At the PET-MAD-S 1.6 (machine-learned potential) level, cubic AgCsI6InRb (space group F-43m) shows a lowest optical phonon frequency at Γ (imaginary shown as negative) of 27.28 cm^-1.
According to PBEsol, InGaZnO4 (space group R3m) has a lowest optical phonon frequency at Γ (imaginary shown as negative) of 86.61 cm^-1.
At the HSE06@PBE level, a two-dimensional (2D) nanosheet of platinum(IV) selenide (uniaxially strained in-plane by +2%, normal to a shortest lattice vector) shows an ionization potential of 6.03 eV.
According to HSEsol, Ta2SnTiO8 (space group I-42m) has a computed min. direct gap of 1.512 eV.